formula & symmetry & system & theory & remark & result \\
\hline
(010) NbVC surface & P2$_1$/m, monoclinic & 6.0 Å film & GGA-PBEsol & - & surface energy 3.37 J/m2 \\
monteponite (CdO) & - & substitutional phosphorus on the oxygen site, 1 in 16 & GGA-PBEsol & doubtful: the moment doesn't fit the electron count, so bands are partly filled on this k-mesh & net spin moment of the cell 0.851 μB; largest spin moment on one atom 0.223 μB \\
SnPbSi$_4$Ge$_6$ & P1, triclinic & - & PET-OMat-S (machine-learned potential) & - & bulk modulus 57 GPa \\
Ta$_2$Nb$_4$AsP$_5$ & Cm, monoclinic & - & GGA-PBE & - & lattice constant a 11.95 Å; lattice constant b 3.353 Å; lattice constant c 10.13 Å \\